r2SCAN predicts that V2Mn5Co2Al3 (P-3m1) has a density of 6.19 g/cm³, an energy above competing phases of 36 meV/atom, a cohesive energy of 4.15 eV/atom and a states at Fermi level of 0.53 per eV per atom. r2SCAN gives the zinc tungsten nitride Zn$_{3}$WN$_{4}$ (P-43m, No. 215) a density of 7.45 g/cm³, an energy above competing phases of 28 meV/atom and a cohesive energy of 4.32 eV/atom. r2SCAN+D4 gives the zirconium tantalum telluride ZrTaTe$_{6}$ (Pm, No. 6) a density of 7.54 g/cm³, an energy above competing phases of 28 meV/atom and a states at Fermi level of 0.25 per eV per atom. r2SCAN gives CN$_{4}$Y$_{5}$ (I4/mmm, No. 139) a density of 5.67 g/cm³, an energy above competing phases of 100 meV/atom, a cohesive energy of 6.30 eV/atom and a states at Fermi level of 0.26 per eV per atom. r2SCAN predicts that the titanium tin oxide TiSnO$_{3}$ (I4, No. 79) has a density of 4.88 g/cm³ and a cohesive energy of 5.81 eV/atom. r2SCAN+U+rVV10 predicts that Cs3MnBr5 (I4/mcm) has a density of 4.10 g/cm³ and an energy above competing phases of 13 meV/atom. Experimentally, it has a density of 3.95 g/cm³ (Cs3CoCl5 type, X-ray density, X-ray powder diffraction). r2SCAN predicts that silver niobate (AgNbO$_{3}$) (Pmc2$_{1}$, No. 26) has a density of 6.72 g/cm³ and a cohesive energy of 5.64 eV/atom. Experiment gives AgNbO3 (perovskite type) a density of 6.782 g/cm³ (X-ray cell volume). r2SCAN gives dysprosium oxymolybdate (Dy$_{2}$MoO$_{6}$) (P2/c, No. 13) a density of 7.73 g/cm³.